DFT results

Sn4Ag2Co [C2/m] was studied in r2SCAN, where its average distance from the Co site to its 8 nearest neighbors equals 2.651 Å.